DFT results

| compound | space group | case | functional | result |
|---|---|---|---|---|
| TiPd2Sb | P4/mmm | - | r2SCAN+SOC | density of states N(E) averaged over approximately E_F ± 0.4 eV 0.672 states/eV per atom |
| KIrSe2 | R-3m | (11-20) face, slab thickness = 11.6 Å | TASK | CBM depth below vacuum 2.5 eV |
| ordered In0.5Ga0.5Se | P3m1 | - | r2SCAN+D3(BJ) | lattice parameter a 3.881 Å; lattice parameter c 16.52 Å; crystal density 5.277 g/cc; mean nearest-neighbour distance 2.555 Å; average interlayer spacing 8.262 Å |
| Y5Ru4Ni | P4/mmm | (110) face, slab thickness = 4.8 Å | HISS | computed band gap 0.0 eV |
| Y2CoAuC | Cmmm | - | PET-OMat-S (machine-learned potential) | cell volume per atom 18 Å³/atom |
| Y2Hf2N3 | C2/m | (010) face, slab thickness = 5.0 Å | DFT-HSE06 | computed band gap 0.0 eV |
| L21 ErCu2In | - | (110) face, slab thickness = 4.6 Å | DFT-PBEsol | workfunction 3.1 eV |
| CaAuGa | Imm2 | (100) face, slab thickness = 4.5 Å | DFT-PBEsol | surface energy σ 1.0 J m-2 |